amorphous 3:2:1 indium-gallium-zinc oxide, Ga atom (with a share of the trapped electrons; neighbours O at 1.83, 1.89 and 1.91 Å; nearest metal Ga at 2.44 Å; 1.66 Å from the defect) at an O vacancy (charge 0; the missing O was bonded to 2 In and 2 Ga; nearest metals Ga at 1.7 Å, Ga at 1.8 Å, In at 2.0 Å, In at 2.4 Å and In at 3.5 Å); r2SCAN meta-GGA (remark: such values missed their lab check; a learned potential made the glass; includes a lasting rearrangement of the glass); ⁷¹Ga quadrupole coupling constant (C_Q) 20.5 MHz; EFG asymmetry parameter η 0.20
Ge(100)-(2×1) with the dangling bond of every dimer atom saturated by one H, C atom (in C6H18N3Sn; bonded to 3 H and N; one of 6 alike) of the adsorbed product of the step Ge-H* + Sn(NMe2)4 → Ge-Sn(NMe2)3* + HNMe2, coverage 0.78 × 10¹⁴ cm⁻²; r2SCAN+rVV10 (remark: the product may have lower forms); shortest C–H bond length 1.09 Å; d_max(C–H) 1.10 Å; bond distance R(C–N) 1.45 Å; vertical offset Δz from the highest non-H atom of the pre-adsorption surface 3.9 Å
bare Ir(111), gain peak (mostly the antisymmetric deformation of CH3 bonded to Ir) in the infrared difference spectrum (after less before, reacting groups only, field normal to the surface, 20 cm-1 line width) of the step Pt(MeCp)Me3 → Pt(MeCp)Me2* + Me*, 1.0 nm² cell; r2SCAN+rVV10 (remark: not checked against measurements; other bonds also changed, which the equation doesn't show; the product may have lower forms); increase in infrared intensity per cell (equivalent single line of the same height) 1.1 km/mol
one scandium atom on free-standing monolayer 1H-MoSe2 with oxygen in place of one selenium of the upper face; r2SCAN+rVV10 (remark: not checked against measurements); through-plane migration barrier across the sheet from the deepest site 2.79 eV
the aqueous cleavage of the V-O bond of VO(OH)2-OVO(OH)2 (a cluster model of V2O5) by water, 3 further explicit waters, in pure water, hydrolysis; LC-ωPBE-D3(BJ)/SMD//B3LYP-D4 (remark: this method missed its lab check; the metal has fewer neighbors than in many solids, so may react far more easily than its film; the metal may hold too few waters; ωB97M-V's barriers on metals are below measured ones; forms with a further bridge, which can be much lower, were left out); Gibbs free energy of activation ΔG‡ at 25 °C for the greatest climb from the reactants or any previously reached minimum 46.1 kJ/mol; log10 of the Eyring rate constant per bond (s⁻¹) in pure water at 25 °C 4.7
lone Se atom on free-standing monolayer h-BN with one B vacancy whose 3 bordering atoms are exchanged for O, activated complex for permeation; r2SCAN+rVV10 (remark: bonds of the sheet break open); vertical distance from the central plane of the sheet 0.70 Å; Bader charge q on the Se atom 0.01 e; atomic magnetic moment of Se, integrated over the PAW sphere 0.00 μ_B; minimum Se(guest)–O(sheet) distance 1.87 Å; minimum Se(guest)–B(sheet) distance 1.91 Å; largest atomic shift in the 2D host lattice 1.48 Å
ligand redistribution WH(O)Cl3(g) + BH3(g) → WH2(O)Cl2(g) + BH2Cl(g); CCSD(T)//ωB97X-D3(BJ) (remark: not checked against measurements); ΔHr(T = 298 K) -30.7 kJ/mol
rhombohedral lithium niobate in R3c, rhombohedral, B substitutional on Nb; r2SCAN with HSE06 band edges (remark: the carriers may be the host's own; a charge may not be stable); upper limit of the stable charge-state range 4 e